Ni2FeF7 (C2221, no. 20) was studied in r2SCAN+U, where its density equals 4.48 g/cm³ and its energy above competing phases equals 25 meV/atom.

Within r2SCAN+rVV10, CrTa19Nb4S16 (Pm) is found to have a density of 10.09 g/cm³, an energy above competing phases of 43 meV/atom, a cohesive energy of 6.82 eV/atom and a states at Fermi level of 0.20 per eV per atom.

LaCu2InO5 (Pnma) was studied in r²SCAN, where its density equals 6.99 g/cm³, its energy above competing phases equals 53 meV/atom and its cohesive energy equals 4.99 eV/atom.

Within r²SCAN, Ti3N2 (C2/m, no. 12) (no spin) is found to have a density of 5.09 g/cm³, a cohesive energy of 6.36 eV/atom and a states at Fermi level of 0.445 per eV per atom.

Within r2SCAN+rVV10, Mo4Te3 (C2/m) is found to have a density of 7.55 g/cm³, an energy above competing phases of 81 meV/atom, a cohesive energy of 4.64 eV/atom and a states at Fermi level of 0.34 per eV per atom.

Within r2SCAN+rVV10, Zn2(CO3)S (Pmma, no. 51) is found to have a density of 3.52 g/cm³, an energy above competing phases of 171 meV/atom and a cohesive energy of 4.51 eV/atom.

TiTaS6 (P-1, no. 2) was studied in r²SCAN, where its density equals 4.48 g/cm³, its energy above competing phases equals 28 meV/atom and its cohesive energy equals 4.81 eV/atom.

Sc4C3 (I4/mmm) was studied in r²SCAN, where its density equals 3.49 g/cm³, its energy above competing phases equals 154 meV/atom, its cohesive energy equals 6.05 eV/atom and its states at Fermi level equals 0.39 per eV per atom.

Mn22GaB6 (Fm-3m) was studied in r²SCAN, where its density equals 6.96 g/cm³, its energy above competing phases equals 40 meV/atom, its cohesive energy equals 4.01 eV/atom and its states at Fermi level equals 0.45 per eV per atom.

Hf2Si (Fddd, no. 70) was studied in r²SCAN, where its density equals 11.45 g/cm³, its energy above competing phases equals 20 meV/atom, its cohesive energy equals 6.57 eV/atom and its states at Fermi level equals 0.36 per eV per atom. Experimentally, Hf2Si (tetragonal, I4/mcm) has a density of 11.7 g/cm³ (calculated from lattice constants).

Within r2SCAN+rVV10, ZrP2O5F4 (P21/m) is found to have a density of 3.21 g/cm³, an energy above competing phases of 12 meV/atom and a cohesive energy of 5.59 eV/atom.

Within r2SCAN+rVV10, Zr2MoO7 (P4/mbm, no. 127) is found to have a density of 5.37 g/cm³, an energy above competing phases of 266 meV/atom and a cohesive energy of 6.65 eV/atom.

Within r²SCAN, Mn2FeGa (Cmcm) is found to have a density of 7.40 g/cm³, an energy above competing phases of 49 meV/atom, a cohesive energy of 3.60 eV/atom and a states at Fermi level of 0.64 per eV per atom.

ScB3O6 (P63/mmc, no. 194) was studied in r2SCAN+U, where its density equals 2.10 g/cm³.

Mn4N3 (P4/mmm, no. 123) was studied in r²SCAN, where its density equals 6.10 g/cm³, its energy above competing phases equals 1 meV/atom, its cohesive energy equals 4.48 eV/atom and its states at Fermi level equals 0.29 per eV per atom.

MgSc2HfSe6 (R3) (no spin) was studied in r2SCAN+rVV10, where its density equals 5.29 g/cm³ and its cohesive energy equals 5.05 eV/atom.

Within r2SCAN+rVV10, Co2Sc2Se5 (I4/mmm, no. 139) is found to have a density of 5.65 g/cm³, an energy above competing phases of 329 meV/atom, a cohesive energy of 4.45 eV/atom and a states at Fermi level of 0.29 per eV per atom.

Within r²SCAN, Ba2InF7 (C2/c, no. 15) is found to have a density of 5.26 g/cm³, an energy above competing phases of 54 meV/atom and a cohesive energy of 4.90 eV/atom.

Within PBEsol, Sr3NiPd8 (P-6m2, no. 187) is found to have a density of 8.81 g/cm³, an energy above competing phases of 33 meV/atom and a states at Fermi level of 0.74 per eV per atom.

Within r²SCAN, CoSc2VN4 (P1, no. 1) is found to have a density of 5.09 g/cm³, an energy above competing phases of 245 meV/atom, a cohesive energy of 5.76 eV/atom and a states at Fermi level of 0.13 per eV per atom.

Within r²SCAN, Li3Be2(PO4)F4 (I-4) is found to have a density of 2.46 g/cm³, an energy above competing phases of 23 meV/atom and a cohesive energy of 5.18 eV/atom.

LaHf3As4 (P-6m2, no. 187) was studied in r2SCAN+rVV10, where its density equals 9.33 g/cm³, its energy above competing phases equals 29 meV/atom, its cohesive energy equals 5.88 eV/atom and its states at Fermi level equals 0.35 per eV per atom.

CuCd3O4 (Pm) was studied in r2SCAN+U, where its density equals 6.65 g/cm³ and its energy above competing phases equals 144 meV/atom.

LaMnNi2 (P4/mmm) was studied in r²SCAN, where its density equals 6.93 g/cm³, its energy above competing phases equals 208 meV/atom, its cohesive energy equals 4.19 eV/atom and its states at Fermi level equals 0.52 per eV per atom.

Within r2SCAN+rVV10, Ru3Se5F2 (Pca21, no. 29) is found to have a density of 7.33 g/cm³, an energy above competing phases of 125 meV/atom and a cohesive energy of 4.31 eV/atom.

Within r2SCAN+rVV10, Ag2BiIO6 (C2/m, no. 12) is found to have a density of 8.05 g/cm³, an energy above competing phases of 29 meV/atom and a cohesive energy of 3.32 eV/atom.

SrCuMn2O5 (P1, no. 1) was studied in r2SCAN+U, where its density equals 5.31 g/cm³, its energy above competing phases equals 59 meV/atom and its states at Fermi level equals 0.10 per eV per atom.

ZrAu2Al2 (F-43m) was studied in r²SCAN, where its density equals 10.29 g/cm³, its energy above competing phases equals 52 meV/atom, its cohesive energy equals 4.49 eV/atom and its states at Fermi level equals 0.38 per eV per atom.

Within r2SCAN+U, AgFeGeO4 (I-4) is found to have a density of 4.76 g/cm³ and an energy above competing phases of 92 meV/atom.

Within r2SCAN+U, InRhTiO5 (P-1, no. 2) is found to have a density of 6.30 g/cm³.

Li3NbO4 (C2/m, no. 12) was studied in r²SCAN, where its density equals 3.96 g/cm³, its energy above competing phases equals 8 meV/atom and its cohesive energy equals 5.44 eV/atom.

Ge2MoO7 (P1, no. 1) was studied in r²SCAN, where its density equals 5.02 g/cm³ and its cohesive energy equals 5.17 eV/atom.